| Compound | Case | Method | Bond distance of the new Cr-O bond in the product state [Å] |
|---|---|---|---|
| α-cristobalite SiO2(101) with 4.9 Q3 silanols (single Si-OH) per nm² | reaction Cr(CO)6 → Cr(CO)5* + CO (neutral ligand's displacement), 1.63 nm² cell | r2SCAN+rVV10 | 2.18 |